crystal  system  method  remark  0 K thermochemical threshold energy [eV]
SiClBr⁻ formation by electron attachment to gas-phase SiClBr2 with loss of a neutral bromine atom  -  PBE0-D3(BJ)//ωB97X-D3(BJ)  not checked against measurements  0.92
gas-phase dipolar dissociation e⁻ + C4H2 → C2H⁺ + C2H⁻ + e⁻  parent molecule: butadiyne  PBE0-D3(BJ)//ωB97X-D3(BJ)  not checked against measurements  15.69
gas-phase dissociative electron attachment e⁻ + FeMe2 → FeMe⁻ + CH3  -  CCSD(T)//ωB97X-D3(BJ)  not checked against measurements  1.84
gas-phase dissociative ionization e⁻ + AuMe(NH3) → Au(NH3) + CH3⁺ + 2 e⁻  -  ωB97M-V//ωB97X-D3(BJ)  not checked against measurements  13.05
gas-phase ion-pair formation e⁻ + CF3NO → CF2NO⁺ (much stretched) + F⁻ + e⁻  parent molecule: trifluoronitrosomethane  CCSD(T)//ωB97X-D3(BJ)  not checked against measurements; a ground state's spin is unsure; DFT may falsely share the charge between the ion's pieces  10.57
gas-phase ion-pair formation e⁻ + Rh(C4H6) → Rh⁻ + 1,3-C4H6⁺ + e⁻  ligand: butadiene  PBE0-D3(BJ)//ωB97X-D3(BJ)  not checked against measurements; an atom's spin-orbit lowering may be too small  9.81
ion-pair production in the gas phase (e + C2H3 → CH2⁺ + CH⁻ + e)  parent molecule: vinyl radical  B2GP-PLYP-D3(BJ)//ωB97X-D3(BJ)  not checked against measurements  16.07
the gas-phase dissociative ionization e⁻ + CF3Br → CF2Br + F⁺ + 2 e⁻  -  CCSD(T)//ωB97X-D3(BJ)  -  22.52
electron-impact production of F⁺ from gaseous PtF with neutral Pt and 2 free electrons in the final state  -  r2SCAN-D4//ωB97X-D3(BJ)  not checked against measurements; a ground state's spin is unsure  21.13
gas-phase reaction e + Bi(SH)2 → SH⁺ + Bi(SH) + 2e  -  PBE0-D3(BJ)//ωB97X-D3(BJ)  not checked against measurements  12.40
the gas-phase ion-pair formation e⁻ + SiFBrI → SiFI⁺ + Br⁻ + e⁻  -  r2SCAN-D4//ωB97X-D3(BJ)  not checked against measurements  8.36
the gas-phase dissociative ionization e⁻ + IrCp(N2) → IrCp⁺ + N2 + 2 e⁻  -  PBE0-D3(BJ)//ωB97X-D3(BJ)  not checked against measurements  8.12